First-principles data

formula, case, functional, remark, result
amorphous-phase InGaZnO4, "In atom (neighbours O at 2.14, 2.17, 2.18, 2.18, 2.19 and 2.29 Å; nearest metal In at 3.22 Å; 3.72 Å from the defect) at interstitial H (charge 0; as H on metal; nearest metals Zn at 1.9 Å, In at 2.7 Å, Ga at 2.9 Å, Ga at 3.2 Å and In at 3.2 Å)", r²SCAN, a learned potential made the glass; the structure isn't a minimum in HSE06; this method's Ga and In couplings were 30 to 70% too small in two measured radicals; the isotropic part lacks core polarization; this form is never the stable one in HSE06, isotropic ¹¹⁵In hyperfine coupling -21.8 MHz; principal ¹¹⁵In hyperfine value (smallest in size) -21.2 MHz; principal ¹¹⁵In hyperfine value (middle in size) -22.0 MHz; principal ¹¹⁵In hyperfine value (largest in size) -22.2 MHz
Hf(NEt2)4 adsorbed on amorphous SiO2 with 4.1 OH per nm², "undissociated, 0.34 molecules/nm²", ωB97M-V//r2SCAN+rVV10, "the same calculation in r2SCAN+rVV10 missed its lab check; one small patch, and a learned potential made the glass; the surface is metastable, as it has a lower form; at best metastable, as a reacted form is lower in r2SCAN+rVV10", adsorption energy (negative if bound) -1.36 eV